Simulation summary

gaseous IrClBr, name: bromochloroiridium; CCSD(T)//ωB97X-D3(BJ) (remark: not checked against measurements; a ground state's spin is unsure); adiabatic ionization energy 9.80 eV
gaseous ZnCl2(py), name: dichloro(pyridine)zinc; r²SCAN-D4//ωB97X-D3(BJ) (remark: not checked against measurements); adiabatic ionization energy 9.29 eV; vertical electron affinity 0.68 eV; adiabatic electron affinity 1.18 eV; anion vertical detachment energy 1.45 eV
gaseous SiCl3, name: silicon trichloride; ωB97M-V//ωB97X-D3(BJ); adiabatic ionization energy 7.75 eV; adiabatic electron affinity 3.03 eV
gaseous GaBr, name: gallium monobromide; r²SCAN-D4//ωB97X-D3(BJ) (remark: not checked against measurements); adiabatic ionization energy 9.54 eV; vertical electron affinity 0.32 eV; adiabatic electron affinity 0.43 eV; anion vertical detachment energy 0.56 eV
gaseous MnBr(CO)5, name: bromopentacarbonylmanganese; ωB97M-V//ωB97X-D3(BJ) (remark: not checked against measurements; the double hybrid and the other functionals disagree; a ground state's spin is unsure); adiabatic ionization energy 8.25 eV
gaseous ZnBrI, name: bromoiodozinc; PBE0-D3(BJ)//ωB97X-D3(BJ) (remark: not checked against measurements); adiabatic ionization energy 9.76 eV; adiabatic electron affinity 1.32 eV
gaseous c-C3F6, name: hexafluorocyclopropane; ωB97M-V//ωB97X-D3(BJ) (remark: not checked against measurements); adiabatic ionization energy (the cation is rearranged) 10.05 eV; anion vertical detachment energy 1.80 eV
gaseous CoCl(NH2), name: amidochlorocobalt; ωB97M-V//ωB97X-D3(BJ) (remark: not checked against measurements; a ground state's spin is unsure); adiabatic ionization energy 9.27 eV
gaseous C5Me5, name: pentamethylcyclopentadienyl radical; ωB97M-V//ωB97X-D3(BJ); adiabatic ionization energy 6.84 eV; adiabatic electron affinity 1.26 eV
gaseous WPhCl4, name: tetrachloro(phenyl)tungsten; ωB97M-V//ωB97X-D3(BJ) (remark: not checked against measurements); adiabatic ionization energy 8.07 eV
gaseous SnOF, name: fluorooxotin; CCSD(T)//ωB97X-D3(BJ) (remark: not checked against measurements; a ground state's spin is unsure); adiabatic ionization energy 9.92 eV
gaseous GaMe2(iPr), name: isopropyldimethylgallium; PBE0-D3(BJ)//ωB97X-D3(BJ) (remark: not checked against measurements); adiabatic ionization energy 7.55 eV
gaseous CF3CHF, name: 1,2,2,2-tetrafluoroethyl radical; ωB97M-V//ωB97X-D3(BJ); adiabatic ionization energy 9.54 eV; adiabatic electron affinity 1.51 eV
gaseous SnF3(PMe3), name: trifluoro(trimethylphosphine)tin; ωB97M-V//ωB97X-D3(BJ) (remark: not checked against measurements); adiabatic ionization energy (the cation is in loosely held pieces) 4.87 eV
gaseous PtS2, name: platinum disulfide; PBE0-D3(BJ)//ωB97X-D3(BJ) (remark: not checked against measurements; a ground state's spin is unsure); adiabatic ionization energy (the cation is rearranged) 9.32 eV
gaseous RhI4, name: rhodium tetraiodide; ωB97M-V//ωB97X-D3(BJ) (remark: not checked against measurements; unsure, as CCSD(T) disagrees; a ground state's spin is unsure); adiabatic ionization energy (the cation is rearranged) 8.23 eV
gaseous Ge(CH2SiMe3)Cl2, name: dichloro(trimethylsilylmethyl)germanium; ωB97M-V//ωB97X-D3(BJ) (remark: not checked against measurements); adiabatic ionization energy 7.14 eV
gaseous PFCl2, name: dichlorofluorophosphine; ωB97M-V//ωB97X-D3(BJ) (remark: not checked against measurements); adiabatic ionization energy 10.18 eV; adiabatic electron affinity 1.06 eV; anion vertical detachment energy 3.57 eV
gaseous Mo(OMe)3, name: trimethoxomolybdenum; CCSD(T)//ωB97X-D3(BJ) (remark: not checked against measurements; a ground state's spin is unsure); adiabatic ionization energy 6.27 eV
gaseous AlF3(CO), name: carbonyltrifluoroaluminium; CCSD(T)//ωB97X-D3(BJ) (remark: not checked against measurements; DFT may falsely share the charge between the ion's pieces); adiabatic ionization energy (the cation is in loosely held pieces) 12.96 eV
gaseous Ta(NEt2), name: (diethylamido)tantalum; r²SCAN-D4//ωB97X-D3(BJ) (remark: not checked against measurements; a ground state's spin is unsure); adiabatic ionization energy (the cation is rearranged) 6.13 eV
gaseous Se(OiPr), name: isopropoxoselenium; ωB97M-V//ωB97X-D3(BJ) (remark: not checked against measurements); adiabatic ionization energy 8.40 eV
gaseous GeFI3, name: fluorotriiodogermane; CCSD(T)//ωB97X-D3(BJ) (remark: not checked against measurements); adiabatic ionization energy 9.52 eV; adiabatic electron affinity 2.44 eV
gaseous (CH3)3SiOSi(CH3)OSi(CH3)3; ωB97M-V//ωB97X-D3(BJ) (remark: not checked against measurements); adiabatic ionization energy 5.37 eV
gaseous CF2=CH, name: 2,2-difluorovinyl radical; CCSD(T)//ωB97X-D3(BJ) (remark: a ground state's spin is unsure); adiabatic ionization energy 10.32 eV
gaseous Si(SiMe3)F2, name: difluoro(trimethylsilyl)silicon; PBE0-D3(BJ)//ωB97X-D3(BJ); adiabatic ionization energy 6.81 eV
gaseous ZrO, name: zirconium monoxide; r²SCAN-D4//ωB97X-D3(BJ) (remark: a ground state's spin is unsure); adiabatic ionization energy 6.77 eV
gaseous Ga(nBu), name: butylgallium; ωB97M-V//ωB97X-D3(BJ) (remark: not checked against measurements); adiabatic ionization energy 7.19 eV
gaseous CHFCl, name: chlorofluoromethyl radical; ωB97M-V//ωB97X-D3(BJ); adiabatic ionization energy 8.33 eV; adiabatic electron affinity 1.16 eV
gaseous CuF2, name: copper difluoride; ωB97M-V//ωB97X-D3(BJ) (remark: not checked against measurements; a ground state's spin is unsure); adiabatic ionization energy 13.10 eV
gaseous C5H5 (SMILES [C]1=CC=CC1); ωB97M-V//ωB97X-D3(BJ) (remark: not checked against measurements; a ground state's spin is unsure); adiabatic ionization energy 8.22 eV
gaseous GeO, name: germanium monoxide; CCSD(T)//ωB97X-D3(BJ) (remark: not checked against measurements); adiabatic ionization energy 11.06 eV; vertical electron affinity 0.10 eV; adiabatic electron affinity 0.19 eV; anion vertical detachment energy 0.23 eV